DFT-r2SCAN predicts that Mg4Zr3 (R-3m) has an E_f of 0.03 eV/atom.

DFT-PBEsol predicts that rhombohedral Ta₂Cr₂C₃ (R-3m, #166) has a net magnetic moment μ of 0.00 μB/atom.

AMSET without the carriers' screening of phonons (r²SCAN's bands fitted to HSE06's, with spin-orbit coupling) predicts that tetragonal Zn₂GeTe₄ (I-42m, #121) has a μ_h (p = 10¹⁹ cm⁻³, 600 K, AMSET) of 35 cm2/V·s.

DFT-r2SCAN predicts that tetragonal YCu₂Si₂ (P4/nmm, #129) has a density of 5.79 g/cm^3, a decomposition energy (negative if stable) of 74 meV/atom, a cohesive energy (E_coh) of 4.81 eV/atom and an electronic density of states at the Fermi level N(E_F) of 0.32 per eV per atom.